{"compound": "MnSeS", "space_group": "C2/m", "method": "r²SCAN+rVV10", "states at the Fermi level [per eV per atom]": 0.12}
{"compound": "Zr2IrP", "space_group": "P21/m", "method": "DFT-r2SCAN", "states at the Fermi level [per eV per atom]": 0.60}
{"compound": "NiMnAsO6", "space_group": "P-31c", "method": "r²SCAN+U", "states at the Fermi level [per eV per atom]": 0.38}
{"compound": "Sr₂InGa₇", "space_group": "P4̄m2", "method": "DFT-r2SCAN", "states at the Fermi level [per eV per atom]": 0.23}
{"compound": "TiPt₂Ga₂", "space_group": "Pmmn", "method": "DFT-r2SCAN", "states at the Fermi level [per eV per atom]": 0.47}
{"compound": "HfVCo₄", "space_group": "F4̄3m", "method": "DFT-r2SCAN", "states at the Fermi level [per eV per atom]": 0.85}
{"compound": "Pd₅Ag₂", "space_group": "R3̄m", "method": "DFT-r2SCAN", "states at the Fermi level [per eV per atom]": 0.96}
{"compound": "MgNbNi₂", "space_group": "Fm3̄m", "method": "DFT-r2SCAN", "states at the Fermi level [per eV per atom]": 0.94}
{"compound": "SrCa₄Au₂", "space_group": "P2₁/m", "method": "DFT-r2SCAN", "states at the Fermi level [per eV per atom]": 0.83}
{"compound": "FeBi₂", "space_group": "I4/mcm", "method": "DFT-r2SCAN", "states at the Fermi level [per eV per atom]": 0.51}
{"compound": "Ni2CoSb", "space_group": "P4/mmm", "method": "DFT-r2SCAN", "states at the Fermi level [per eV per atom]": 0.31}
{"compound": "Nb3VSn2C2", "space_group": "P3m1", "method": "DFT-r2SCAN", "states at the Fermi level [per eV per atom]": 0.52}
{"compound": "ScFe₄B₄", "space_group": "P2₁/m", "method": "DFT-r2SCAN", "states at the Fermi level [per eV per atom]": 0.47}
{"compound": "Zr₆MoZn₅", "space_group": "Cmmm", "method": "DFT-r2SCAN", "states at the Fermi level [per eV per atom]": 0.66}
{"compound": "Sc₄IrAu₂Zn", "space_group": "R3̄m", "method": "DFT-r2SCAN", "states at the Fermi level [per eV per atom]": 0.60}
{"compound": "Ti₃V₃Ir₂", "space_group": "R32", "method": "DFT-r2SCAN", "states at the Fermi level [per eV per atom]": 0.75}
{"compound": "La₅Ti₂O₁₂", "space_group": "C2/m", "method": "DFT-r2SCAN", "states at the Fermi level [per eV per atom]": 0.42}
{"compound": "SrMg₄Au₅", "space_group": "P4/mmm", "method": "DFT-r2SCAN", "states at the Fermi level [per eV per atom]": 0.35}
{"compound": "Sr₃Ag₂In₇", "space_group": "R3̄m", "method": "DFT-r2SCAN", "states at the Fermi level [per eV per atom]": 0.39}
{"compound": "Ba₃Sr₇Ca₂", "space_group": "Cmmm", "method": "DFT-r2SCAN", "states at the Fermi level [per eV per atom]": 0.83}
{"compound": "BiSn₄Te₃", "space_group": "I4/mmm", "method": "r²SCAN+rVV10", "states at the Fermi level [per eV per atom]": 0.42}
{"compound": "ZrVAl", "space_group": "Imma", "method": "DFT-r2SCAN", "states at the Fermi level [per eV per atom]": 0.61}
{"compound": "Rh₄Sn₃P", "space_group": "Pm", "method": "DFT-r2SCAN", "states at the Fermi level [per eV per atom]": 0.45}
{"compound": "Sc₆Si₂Bi", "space_group": "Immm", "method": "DFT-r2SCAN", "states at the Fermi level [per eV per atom]": 0.67}